| Compound | Symmetry | System | Functional | Average distance between the defect B atom and 3 neighboring O atoms [angstrom] |
|---|---|---|---|---|
| α-quartz silicon dioxide | P3221 | Al_Si–B_Si pair, C1-symmetric defect with net charge -1 | PBEsol at r2SCAN's lattice | 1.460 |